C interstitial near the polar-face interfaces of SiO2 on 4H-SiC, model 3, 1.3 Å into the amorphous SiO2 from interface 1, the Si face, (0001), of 4H-SiC against SiO2, bonded to 1 O + 1 Si at charge +2, bonded to 1 O + 2 Si at charge -2 by HSE06 (remark: one site in one model) -> net spin polarization N↑ − N↓ in charge state -2 0.00 μB, shortest bond length of the C atom, to O, charge state -2 1.413 Å, IAO-based partial atomic charge on C at total charge -2 -0.68 e